DFT results

formula	system	theory	result
Ce:Hf0.5Zr0.5O2 in the non-polar Pbcn phase, 6.25% Ce on cation sites	clamped to the polar phase's (111) plane at +2% biaxial strain, in its own lowest orientation, one quasi-random Hf15Zr15Ce2O64 cell	r2SCAN+rVV10	effective CN of Ce 6.1; mean bond length around Ce 2.260 angstrom; effective CN of Hf 5.8; mean bond length around Hf 2.097 angstrom; effective CN of Zr 5.8; mean bond length around Zr 2.108 angstrom
ZrO2 (Pca2₁) doped with Ce at 6.25% of the cation sublattice	(001) film at -2% biaxial strain, one quasi-random Zr30Ce2O64 cell	r2SCAN+rVV10	effective CN of Ce 6.7; mean bond length around Ce 2.249 angstrom; effective CN of Zr 6.8; mean bond length around Zr 2.133 angstrom; effective CN of O 3.4; mean bond length around O 2.136 angstrom
HfO2 (Pca2₁) doped with Ce at 6.25% of the cation sublattice	(001) film at -2% biaxial strain, one quasi-random Hf30Ce2O64 cell	r2SCAN+rVV10	effective CN of Ce 6.7; mean bond length around Ce 2.243 angstrom; effective CN of Hf 6.8; mean bond length around Hf 2.118 angstrom; effective CN of O 3.4; mean bond length around O 2.121 angstrom